{"compound": "YAlSe₃", "space_group": "P2₁/c", "method": "G0W0 with the Bethe-Salpeter equation (from r2SCAN)", "G0W0-BSE energy of the first direct exciton [eV]": 3.07, "calculated exciton binding energy included in the optical gap [eV]": 0.26}
{"compound": "BaLa2ZnO5", "space_group": "I4/mcm", "method": "G0W0 with the Bethe-Salpeter equation (from r2SCAN)", "G0W0-BSE energy of the first direct exciton [eV]": 5.12, "calculated exciton binding energy included in the optical gap [eV]": 0.49}